With ωB97M-V//ωB97X-D3(BJ), we obtain for loss of C2H4⁺ from gaseous Ni(C2H4)(CO)⁺ to leave neutral Ni(CO) (remark: not checked against measurements; unsure, as CCSD(T) disagrees; the double hybrid and the other functionals disagree) a dissociation energy at 0 K of 5.07 eV.

Calculations on the gas-phase dissociation SiCpCl2⁺ → SiCl2⁺ + Cp with ωB97M-V//ωB97X-D3(BJ) (remark: not checked against measurements) yield a dissociation energy at 0 K of 4.37 eV.

With ωB97M-V//ωB97X-D3(BJ), we obtain for the gas-phase dissociation IrBr3⁺ → IrBr2 + Br⁺ (remark: not checked against measurements; a ground state's spin is unsure) a dissociation energy at 0 K of 4.25 eV.

With ωB97M-V//ωB97X-D3(BJ), we obtain for loss of F⁺ from gas-phase MoO2FCl⁺ leaving neutral MoO2Cl (remark: not checked against measurements) a dissociation energy at 0 K of 11.04 eV.

With ωB97M-V//ωB97X-D3(BJ), we obtain for the gas-phase dissociation HfF4(PMe3)⁺ → HfF3(PMe3)⁺ + F (remark: not checked against measurements) a dissociation energy at 0 K of 3.75 eV.

With ωB97M-V//ωB97X-D3(BJ), we obtain for the gas-phase dissociation GaMe2(NH2)⁻ → GaMe(NH2)⁻ + CH3 (remark: not checked against measurements; the ion is at best metastable) a dissociation energy at 0 K of 1.77 eV.

With ωB97M-V//ωB97X-D3(BJ), we obtain for loss of O⁺ from gas-phase WOCl2⁺ leaving neutral WCl2 (remark: not checked against measurements; a ground state's spin is unsure) a dissociation energy at 0 K of 12.57 eV.

With ωB97M-V//ωB97X-D3(BJ), we obtain for the gas-phase reaction Bi(OH)⁺ → Bi + OH⁺ (remark: not checked against measurements) a dissociation energy at 0 K of 7.96 eV.

Calculations on the gas-phase dissociation RhCp(chd)⁺ → Rh(chd)⁺ + Cp (chd: 1,3-cyclohexadiene) with ωB97M-V//ωB97X-D3(BJ) (remark: not checked against measurements) yield a dissociation energy at 0 K of 3.59 eV.

With ωB97M-V//ωB97X-D3(BJ), we obtain for the gas-phase dissociation Ru(chd)(CO)⁺ → Ru(CO)⁺ + chd (chd: 1,3-cyclohexadiene) (remark: not checked against measurements; far from the other functionals) a dissociation energy at 0 K of 3.28 eV.

With ωB97M-V//ωB97X-D3(BJ), we obtain for loss of CO⁺ from gaseous IrF(CO)⁺ to leave neutral IrF (remark: not checked against measurements; includes a large, rough spin-orbit shift) a dissociation energy at 0 K of 7.16 eV.

With ωB97M-V//ωB97X-D3(BJ), we obtain for the gas-phase reaction SnCl3(NSi2H6)⁻ → SnCl2(NSi2H6)⁻ + Cl (remark: not checked against measurements) a dissociation energy at 0 K of 2.00 eV.

Calculations on the breakup of the free negative ion VO(OH)2⁻ into V(OH)2 and O⁻ fragments with ωB97M-V//ωB97X-D3(BJ) (remark: not checked against measurements; unsure, as CCSD(T) disagrees) yield a dissociation energy at 0 K of 5.64 eV.

Calculations on FeF2(CO)3⁺ → FeF2(CO)2⁺ + CO (gas phase) with ωB97M-V//ωB97X-D3(BJ) (remark: not checked against measurements; a ground state's spin is unsure) yield a dissociation energy at 0 K of 0.62 eV.

With ωB97M-V//ωB97X-D3(BJ), we obtain for the gas-phase dissociation AlMe2(NMe3)⁻ → AlMe(NMe3) + CH3⁻ (remark: not checked against measurements) a dissociation energy at 0 K of 2.38 eV.

With ωB97M-V//ωB97X-D3(BJ), we obtain for the gas-phase dissociation TiF4(OH2)⁺ (in loosely held pieces) → TiF4 + H2O⁺ (remark: not checked against measurements; DFT may falsely share the charge between the ion's pieces) a dissociation energy at 0 K of 1.15 eV.

With ωB97M-V//ωB97X-D3(BJ), we obtain for the gas-phase dissociation ZnCl2(py)⁻ → ZnCl2⁻ + pyridine (py: pyridine) (remark: not checked against measurements) a dissociation energy at 0 K of 1.05 eV.

With ωB97M-V//ωB97X-D3(BJ), we obtain for the gas-phase dissociation SiF3(NHtBu)⁺ → SiF2(NHtBu) + F⁺ (remark: not checked against measurements) a dissociation energy at 0 K of 15.28 eV.

With ωB97M-V//ωB97X-D3(BJ), we obtain for the gas-phase reaction TaCl2(OH)⁻ → TaCl(OH)⁻ + Cl (remark: not checked against measurements; a ground state's spin is unsure) a dissociation energy at 0 K of 4.71 eV.

Calculations on the gas-phase dissociation AsS⁻ → As⁻ + S with ωB97M-V//ωB97X-D3(BJ) (remark: not checked against measurements) yield a dissociation energy at 0 K of 4.79 eV.

Calculations on the gas-phase dissociation 4-MeOC6H4NH2⁻ (in loosely held pieces) → C7H8NO⁻ (SMILES COc1ccc([NH])cc1) + H (parent molecule: 4-methoxyaniline) with ωB97M-V//ωB97X-D3(BJ) (remark: not checked against measurements; the ion is at best metastable) yield a dissociation energy at 0 K of 1.80 eV.

With ωB97M-V//ωB97X-D3(BJ), we obtain for the gas-phase dissociation In(CH2Ph)Cl2⁺ → InCl2 + CH2Ph⁺ (remark: not checked against measurements) a dissociation energy at 0 K of 1.09 eV.

Calculations on the NO⁻ + Ir(CO)3 fragmentation channel of gas-phase Ir(CO)3(NO)⁻ with ωB97M-V//ωB97X-D3(BJ) (remark: not checked against measurements) yield a dissociation energy at 0 K of 3.08 eV.

Calculations on the gas-phase dissociation Zn(allyl)Cl⁺ → Zn(allyl) + Cl⁺ with ωB97M-V//ωB97X-D3(BJ) (remark: not checked against measurements) yield a dissociation energy at 0 K of 9.00 eV.

Calculations on HfHCl⁺ formation from gaseous HfH2Cl⁺ by neutral loss of H with ωB97M-V//ωB97X-D3(BJ) (remark: not checked against measurements) yield a dissociation energy at 0 K of 2.96 eV.

With ωB97M-V//ωB97X-D3(BJ), we obtain for the Be⁺ + S dissociation channel of isolated BeS⁺ (remark: not checked against measurements) a dissociation energy at 0 K of 3.34 eV.

With ωB97M-V//ωB97X-D3(BJ), we obtain for the gas-phase dissociation OsCp2⁺ → OsCp + Cp⁺ (remark: not checked against measurements; a structure keeps a stray imaginary mode) a dissociation energy at 0 K of 8.27 eV.

With ωB97M-V//ωB97X-D3(BJ), we obtain for the gas-phase dissociation SbMe2(SMe)⁺ → SbMe2⁺ + SMe (remark: not checked against measurements) a dissociation energy at 0 K of 2.09 eV.

Calculations on the gas-phase dissociation ZnCl(NSi2H6)⁺ → ZnCl⁺ + NSi2H6 with ωB97M-V//ωB97X-D3(BJ) (remark: not checked against measurements) yield a dissociation energy at 0 K of 3.57 eV.

Calculations on the gas-phase dissociation tBuBr⁺ (in loosely held pieces) → CH3CBrCH3⁺ + CH3 (parent molecule: tert-butyl bromide) with ωB97M-V//ωB97X-D3(BJ) (remark: not checked against measurements) yield a dissociation energy at 0 K of 1.47 eV.

With ωB97M-V//ωB97X-D3(BJ), we obtain for Zn(SiH3)⁻(g) → Zn(g) + SiH3⁻(g) (remark: not checked against measurements) a dissociation energy at 0 K of 0.48 eV.

With ωB97M-V//ωB97X-D3(BJ), we obtain for Mg(OH)⁺ formation from gaseous MgCl(OH)⁺ by neutral loss of Cl (remark: not checked against measurements) a dissociation energy at 0 K of 1.49 eV.